DFT results

## Ir2SbAsSe2 (space group P2_1), -0.75% uniaxial strain parallel to [001]
r²SCAN results
lattice parameter a: 6.114 Å
cell length b: 6.114 Å
lattice parameter c: 6.068 Å
theoretical density: 10.82 g/cm³
mean nearest-neighbour (NN) spacing: 2.503 Å
shortest bond length from Sb to its first coordination sphere: 2.570 Å

## ZnSnAs2 (space group R3m)
r²SCAN results
lattice parameter a: 4.153 Å
lattice parameter c: 20.33 Å
theoretical density: 5.479 g/cm³
mean nearest-neighbour (NN) spacing: 2.509 Å
experimental value: ZnSnAs2 (chalcopyrite, I-42d): density = 5.53 g/cm³ (pycnometric)